First-principles data

wurtzite GaN alloyed with Zn and Ta at 8.33% and 4.17% of the cation sites, respectively, stress-free, single Ga42Zn4Ta2N48 special quasirandom structure, lowest-barrier path found without constraints for polarization reversal in 48 formula units / HSE06 on r2SCAN+rVV10 geometries (remark: not checked against measurements) / polarisation switching barrier 104.6 meV per formula unit